Simulation summary

DFT (r2SCAN) run on Pt3Sr7 (P6_3mc, No. 186) finished: magnetization M = 0.0 Bohr magnetons per atom
hybrid DFT (HSE06) run on Pb7TiO16 (Immm) finished: magnetization M = 0.0 Bohr magnetons per atom